formula; system; functional; remark; result
a free-standing (110) film of 8 cation layers cut from polar orthorhombic (Pca21) HfO2; polar axis c, with 3 NH3 taken up on each face per 36 Å² cell; one-shot HSE06 on r²SCAN+rVV10 orbitals and geometries; "not checked against measurements; some molecules are loosely bound and turn easily; sensitive to the arrangement of H; the k-mesh can miss a band edge"; mean electron affinity χ of the two faces, referenced to the bulk conduction band minimum -0.09 eV
a free-standing (101) film of 8 cation layers cut from polar orthorhombic (Pca21) ZrO2; polar axis c, with 3 × (O replaced by 2 F) on each face per 37 Å² cell; r²SCAN+rVV10; "not checked against measurements; it may have no barrier to the lower form; only metastable; the k-mesh can miss a band edge"; "electron affinity of the P+ face measured from the bulk E_C 4.47 eV; electron affinity of the P− face measured from the bulk E_C 5.51 eV"
freestanding (100)-oriented monoclinic Hf0.5Zr0.5O2 (P21/c) thin film with a thickness of 6 cation layers; interleaved Hf and Zr planes, each face modified by 1 replacement(s) of one O with 2 F per 27 Å² cell; r²SCAN+rVV10; "not checked against measurements; the k-mesh can miss a band edge"; "bulk-referenced EA on the higher-vacuum-level side of the slab 4.83 eV; E_vac − E_CBM(bulk) at the face with the lower vacuum level 4.72 eV"
a free-standing (110) film of 4 cation layers cut from rutile (P42/mnm) TiO2; at +2% biaxial strain, bare; one-shot HSE06 on r²SCAN+rVV10 orbitals and geometries; "not checked against measurements; one-shot gaps come out too wide in this compound; the k-mesh can miss a band edge"; "E_vac − E_CBM averaged over both faces 4.08 eV; calculated bandgap (counting any surface states) 4.2 eV"